Simulation summary

Formula	System	Theory	Remark	Result
Si(100)-(2×1) bearing one H and one OH per dimer, with the OH groups lined up along one side of the row	etch step (*Si)2(*SiH)Si(OH) + HCl(g) → (*Si)(*SiH)SiCl(OH) + *SiH (HCl breaking the Si-Si back bond), simulation cell with a 1.18 nm² cross-section parallel to the surface	transition-state theory on ωB97M-V//r²SCAN+rVV10 with a CCSD(T) cluster correction	r2SCAN+rVV10 missed its lab check on barriers; a lower path may exist	common logarithm of the reaction frequency per free site in s⁻¹ at 25 °C, gas supplied at 1 Torr -30.5; common logarithm of the reaction frequency per free site in s⁻¹ at 250 °C, gas supplied at 1 Torr -16.1; common logarithm of the reaction frequency per free site in s⁻¹ at 600 °C, gas supplied at 1 Torr -8.4; log10 k (k in s⁻¹) at 25 °C, starting from the adsorbed state -27.3; log10 k (k in s⁻¹) at 250 °C, starting from the adsorbed state -10.0; log10 k (k in s⁻¹) at 600 °C, starting from the adsorbed state -0.7
bare silicon (001) wafer surface, 2×1 reconstructed	reaction H2O(g) → OH* + H* (dissociative adsorption) at the two atoms of one dimer (bare Ge and bare Ge), cell cross-section 2.36 nm² parallel to the surface	transition-state theory on rev-vdW-DF2//r²SCAN+rVV10	r2SCAN+rVV10 missed its lab check on barriers	log10 of the number of barrier crossings per second per free site from the gas at 1 Torr, 400 °C 0.3; log10 of the number of barrier crossings per second per free site from the gas at 1 Torr, 600 °C 0.8; log10 of the number of barrier crossings per second per free site from the gas at 1 Torr, 800 °C 1.1; log10 of the number of barrier crossings per second per free site from the gas at 1 Torr, 1000 °C 1.4
α-cristobalite SiO2(101) with 4.9 Q3 silanols (single Si-OH) per nm²	reaction O-AlMeCl* + H2O → O-AlCl(OH)* + CH4 (co-reactant's ligand exchange; following O-H* + AlMe2Cl → O-AlMeCl* + CH4; the grafted Al is bonded to one O and one OH of the surface), cell cross-section 1.63 nm² parallel to the surface	transition-state theory on rev-vdW-DF2//r²SCAN+rVV10	r2SCAN+rVV10 missed its lab check on barriers	log10 of the number of barrier crossings per second per free site from the gas at 1 Torr, 200 °C 1.0; log10 of the number of barrier crossings per second per free site from the gas at 1 Torr, 300 °C 1.0; log10 of the number of barrier crossings per second per free site from the gas at 1 Torr, 400 °C 1.0; log10 k (s⁻¹) for barrier crossing from the adsorbed state, 100 °C -1.0; log10 k (s⁻¹) for barrier crossing from the adsorbed state, 200 °C 1.7; log10 k (s⁻¹) for barrier crossing from the adsorbed state, 300 °C 3.4
chlorine-passivated germanium (001) surface with 2×1 periodicity	reaction SiCl2(g) + Cl* → SiCl3* (insertion in a surface bond) at a surface Ge atom, cell cross-section 2.56 nm² parallel to the surface	transition-state theory on rev-vdW-DF2//r²SCAN+rVV10	not checked against measurements	log10 of the number of barrier crossings per second per free site from the gas at 1 Torr, 300 °C 1.7; log10 of the number of barrier crossings per second per free site from the gas at 1 Torr, 400 °C 1.7; log10 of the number of barrier crossings per second per free site from the gas at 1 Torr, 500 °C 1.7; log10 k (s⁻¹) for barrier crossing from the adsorbed state, 300 °C 10.8; log10 k (s⁻¹) for barrier crossing from the adsorbed state, 400 °C 10.9; log10 k (s⁻¹) for barrier crossing from the adsorbed state, 500 °C 11.0